When neutral Zr on the Hf site in Hf₂ZrCN₂ (space group P3̄m1) (24-atom supercell) is calculated with r2SCAN meta-GGA, the density of states within about 0.4 eV of the Fermi level is 0.273 states/eV per atom.

When neutral interstitial C in rutile ruthenium dioxide (24-atom supercell) is calculated with DFT-LDA, the density of states within about 0.4 eV of the Fermi level is 0.560 states/eV per atom.

When a substitutional As impurity at the Se site in HfTiS₂Se₂ (space group P2/m) (25% As-doped) is calculated with PBE+D3(BJ), the density of states within about 0.4 eV of the Fermi level is 0.301 states/eV per atom.

We ran DFT (PBEsol) on ZrVS8 (space group P422) and found that its density of states within about 0.4 eV of the Fermi level is 0.292 states/eV per atom.

We ran DFT (PBEsol) on IrPtCu₂Al₈ (space group P422) and found that its density of states within about 0.4 eV of the Fermi level is 0.392 states/eV per atom.

We ran LDA+SOC on zirconium carbosulfide MAX phase (space group P6₃/mmc) (remark: doubtful: the average over energy may be far from the value at the Fermi level itself, and can even change the other way) and found that its density of states within about 0.4 eV of the Fermi level is 0.240 states/eV per atom.

We ran r2SCAN meta-GGA on a substitutional Ga impurity at the W site in WN (tungsten mononitride) (space group P6₃mc) (1/18 substitution) and found that its density of states within about 0.4 eV of the Fermi level is 0.546 states/eV per atom.

We ran r²SCAN+SOC on a substitutional Se impurity at the P site in Ga₂NP (space group P3m1) (1/9 substitution) (remark: doubtful) and found that its density of states within about 0.4 eV of the Fermi level is 0.066 states/eV per atom.

When a substitutional Sn impurity at the Ti site (next to 2 C and 1 N) in Ti₄CN (space group Cmmm) (1/16 substitution) is calculated with DFT (PBE), the density of states within about 0.4 eV of the Fermi level is 0.577 states/eV per atom.

We ran DFT (PBEsol) on RhCo (space group P6̄m2) (remark: doubtful) and found that its density of states within about 0.4 eV of the Fermi level is 1.248 states/eV per atom.

When Co₂HfSi₂ (space group I4/mmm) is calculated with SCAN, the density of states within about 0.4 eV of the Fermi level is 0.443 states/eV per atom.

When a substitutional Bi impurity at the Ta site in TaNb₂C₃ (space group Immm) (+2% (001) biaxial strain ({110} of the parent cubic lattice), 1 out of 5 replaced) is calculated with DFT-LDA, the density of states within about 0.4 eV of the Fermi level is 0.304 states/eV per atom.

When AgSn2 (space group Fm-3m) is calculated with DFT (PBE), the density of states within about 0.4 eV of the Fermi level is 0.495 states/eV per atom.

When a substitutional Ta impurity at the Nb site (site 2 of 2) in NbSiC₂ (space group P6₃mc) (8.33% Ta-doped) is calculated with BLYP, the density of states within about 0.4 eV of the Fermi level is 0.418 states/eV per atom.

We ran DFT-LDA on Zn substituting for Ni (site 2 of 2) in CoNi3Si8 (space group C2/m) (1 in 9) and found that its density of states within about 0.4 eV of the Fermi level is 0.256 states/eV per atom.

We ran DFT (PBE) on neutral interstitial Cu in HfC (hafnium carbide) (space group P6₃/mmc) (32-atom supercell) and found that its density of states within about 0.4 eV of the Fermi level is 0.113 states/eV per atom.

When a neutral Nb vacancy in NbWC2 (space group P-6m2) (32-atom cell) is calculated with r2SCAN meta-GGA, the density of states within about 0.4 eV of the Fermi level is 0.215 states/eV per atom.

When a substitutional Zr impurity at the Hf site in Hf₂AuAl₃ (space group R3̄m) (25% Zr-doped) is calculated with DFT (PBEsol), the density of states within about 0.4 eV of the Fermi level is 0.634 states/eV per atom.

We ran DFT (PBE) on Zn substituting for Al (next to 8 Al and 4 Ti) in TiGaAl (space group I-4m2) (1 in 8) and found that its density of states within about 0.4 eV of the Fermi level is 0.433 states/eV per atom.

We ran r2SCAN meta-GGA on a neutral Hf-site vacancy in TiHf₂NbO₈ (space group C2/m) (36-atom supercell) and found that its density of states within about 0.4 eV of the Fermi level is 0.160 states/eV per atom.

We ran DFT (PBEsol) on TaPbS₂ (space group P6₃/mmc) (remark: doubtful) and found that its density of states within about 0.4 eV of the Fermi level is 0.340 states/eV per atom.

We ran RPBE on Si₄GeSn₃ (space group R3m) and found that its density of states within about 0.4 eV of the Fermi level is 0.134 states/eV per atom.

We ran r2SCAN meta-GGA on a substitutional Pb impurity at the Zr site in B1 zirconium nitride (1/16 substitution) (remark: doubtful: the k-mesh, or the interpolation on it, may be too coarse) and found that its density of states within about 0.4 eV of the Fermi level is 0.298 states/eV per atom.

We ran DFT (PBE) on the neutral vacancy in α-tantalum (32-atom supercell) and found that its density of states within about 0.4 eV of the Fermi level is 1.236 states/eV per atom.